DFT (PBEsol) gives NbIrAgAl (F-43m) a density of electronic states g(E) within roughly 0.2 eV on either side of the Fermi level of 0.424 states/eV per atom and a mean Fermi velocity ⟨v_F⟩ of 1.874 10⁵ m/s.
HSE06 hybrid DFT predicts that Ta2W2Co (I4/mmm) (remark: not the ground state) has a density of electronic states g(E) within roughly 0.2 eV on either side of the Fermi level of 0.348 states/eV per atom, a spin polarization near the Fermi level of 41.70 % and a maximum spin magnetic moment on a single atom of 1.932 Bohr magnetons.
r2SCAN+SOC gives CaLa2Te3 (P-3m1) (+1.8% shear strain between [0001] and [1-100]) a density of electronic states g(E) within roughly 0.2 eV on either side of the Fermi level of 0.451 states/eV per atom, a ΔE vs. the undeformed cell of 1.406 meV/atom and a shear stress σ_s of 0.744 GPa.
WC gives VMoN (P4/nmm) a density of electronic states g(E) within roughly 0.2 eV on either side of the Fermi level of 0.602 states/eV per atom.
MS-PBEl gives Nb2Ta2CN (#156) a density of electronic states g(E) within roughly 0.2 eV on either side of the Fermi level of 0.374 states/eV per atom.
HSE12s predicts that AlCuLaSi2 (#119) has a density of electronic states g(E) within roughly 0.2 eV on either side of the Fermi level of 0.353 states/eV per atom.
DFT (PBEsol) predicts that Co2PdPt5 (I4/mmm) (-1.2% uniaxial strain along [001]) has a density of electronic states g(E) within roughly 0.2 eV on either side of the Fermi level of 1.354 states/eV per atom, a spin polarization near the Fermi level of -46.08 %, a maximum spin magnetic moment on a single atom of 1.933 Bohr magnetons and a uniaxial normal stress (compression negative) of -2.582 GPa.
DFT-LDA gives InTlS (#63) a density of electronic states g(E) within roughly 0.2 eV on either side of the Fermi level of 0.198 states/eV per atom.
HSEsol+SOC predicts that Ni3Mo4 (#191) has a density of electronic states g(E) within roughly 0.2 eV on either side of the Fermi level of 0.630 states/eV per atom.
DFT (PBEsol) gives ZnPtSc (#107) a density of electronic states g(E) within roughly 0.2 eV on either side of the Fermi level of 0.369 states/eV per atom, a mean Fermi velocity ⟨v_F⟩ of 4.749 10⁵ m/s, a shear modulus (VRH average) of 45.53 GPa, a modulus of elasticity (Hill average) of 122.8 GPa, an elastic stiffness constant C11 of 160.8 GPa and an elastic stiffness constant C12 of 132.1 GPa.
LAK gives SrRuGe3 (I4mm) a density of electronic states g(E) within roughly 0.2 eV on either side of the Fermi level of 0.541 states/eV per atom.
OFR2 gives Mo2Ru3Ni (P3m1) a density of electronic states g(E) within roughly 0.2 eV on either side of the Fermi level of 1.064 states/eV per atom.
r2SCAN+SOC gives AlHfTi6 (#187) (+1% biaxial strain parallel to (0001), zero out-of-plane strain) a density of electronic states g(E) within roughly 0.2 eV on either side of the Fermi level of 0.833 states/eV per atom, a ΔE vs. the undeformed cell of 2.959 meV/atom and an average in-plane normal stress (+ tensile, − compressive) of 2.623 GPa.
optB88-vdW gives La2PtAuZn4 (Amm2) a density of electronic states g(E) within roughly 0.2 eV on either side of the Fermi level of 0.630 states/eV per atom.
r2SCAN meta-GGA predicts that RuSc6P2 (#189) has a density of electronic states g(E) within roughly 0.2 eV on either side of the Fermi level of 1.119 states/eV per atom.
r2SCAN meta-GGA predicts that hexagonal molybdenum phosphide ([11-20]–[0001] shear strain: +1.2%) has a density of electronic states g(E) within roughly 0.2 eV on either side of the Fermi level of 0.376 states/eV per atom, a mean Fermi velocity ⟨v_F⟩ of 6.362 10⁵ m/s, a ΔE vs. the undeformed cell of 1.116 meV/atom and a shear stress σ_s of 2.082 GPa.
HSE06 hybrid DFT predicts that Nb2TiHfGe2 (#107) has a density of electronic states g(E) within roughly 0.2 eV on either side of the Fermi level of 0.423 states/eV per atom.
rSCAN gives GaHf2Sb3 (#115) (under an applied pressure of 3 GPa) a density of electronic states g(E) within roughly 0.2 eV on either side of the Fermi level of 0.330 states/eV per atom.
HSE12s gives SnAu (#187) a density of electronic states g(E) within roughly 0.2 eV on either side of the Fermi level of 0.392 states/eV per atom and a mean Fermi velocity ⟨v_F⟩ of 11.90 10⁵ m/s.
r2SCAN meta-GGA gives Ir3Mg (#44) (under an applied pressure of 12 GPa) a density of electronic states g(E) within roughly 0.2 eV on either side of the Fermi level of 0.413 states/eV per atom and a mean Fermi velocity ⟨v_F⟩ of 6.168 10⁵ m/s.
r2SCAN+rVV10 gives Cu2NiLa (#160) a density of electronic states g(E) within roughly 0.2 eV on either side of the Fermi level of 0.514 states/eV per atom and a mean Fermi velocity ⟨v_F⟩ of 3.774 10⁵ m/s.
WC predicts that WTiHfN3 (#107) (remark: doubtful) has a density of electronic states g(E) within roughly 0.2 eV on either side of the Fermi level of 0.318 states/eV per atom.
TPSS predicts that CuSn (#63) has a density of electronic states g(E) within roughly 0.2 eV on either side of the Fermi level of 0.368 states/eV per atom, a mean Fermi velocity ⟨v_F⟩ of 10.23 10⁵ m/s and an energy relative to the P63/mmc phase of 23.69 meV/atom.
DFT-LDA predicts that AlRu7 (#225) has a density of electronic states g(E) within roughly 0.2 eV on either side of the Fermi level of 1.162 states/eV per atom.